According to HSE06, the (010) orthorhombic LiO3 surface in #44 (slab thickness = 7.5 Å) (remark: doubtful: it includes the strain energy of another functional's geometry) has a surface energy per unit area of 0.4 J/m².

At the HSE06 level, the (10-10) trigonal Sc2Hf3N4 surface in #164 (slab thickness = 8.3 Å) shows a calculated band gap of 0.0 eV.

According to PBEsol, hexagonal Cu11Al in #189 has a lowest zone-center optical phonon frequency (negative if imaginary) of 83.67 1/cm.

At the PBEsol level, the (10-10) rhombohedral SrNiCu2Ga4 surface in #166 (slab thickness = 4.7 Å) (remark: doubtful) shows a mean density of states in a window of roughly ±0.2 eV centred on EF of 0.390 states/eV per atom.

According to r2SCAN, a film with its surfaces parallel to the (010) planes of Nb5Ni (slab thickness ca. 13 Å, Miller indices {110} in the underlying cubic lattice, V substitution at the outermost Nb positions) has a mean density of states in a window of roughly ±0.2 eV centred on EF of 1.358 states/eV per atom.

At the PBEsol+DMFT level, hexagonal perovskite BaNiO3 shows a long-time d-shell moment in the paramagnet (maximum over sites) of 0.017 μB and a largest equal-time local magnetic moment of any d shell of 1.177 μB.

At the r2SCAN level, the neutral Sn self-interstitial in triclinic Sn2GeSi9 in #1 (24-atom supercell) shows a largest displacement of a host atom of 2.457 Å.

At the PBEsol level, a W-on-Nb substitution in tetragonal ordered Ta0.5Nb0.5Mo3 in #123 (substitution level 1/4) shows a mean density of states in a window of roughly ±0.4 eV centred on EF of 0.498 states/eV per atom.